amorphous In-Zn-O with In:Zn = 1:2, O atom (of a hydroxyl; neighbours In at 2.22 Å (which has 6 O), In at 2.26 Å (6 O), Zn at 2.29 Å (5 O); H at 0.973 Å; 0.97 Å from the defect) at interstitial H (charge +1; as a hydroxyl; nearest metals Zn at 2.3 Å, Zn at 2.5 Å, In at 2.7 Å, In at 2.7 Å and In at 2.7 Å) | r2SCAN (remark: such values missed their lab check; a learned potential made the glass) | nuclear quadrupole coupling constant C_Q of ¹⁷O: -6.17 MHz | asymmetry η$_{Q}$ of the quadrupole coupling tensor: 0.76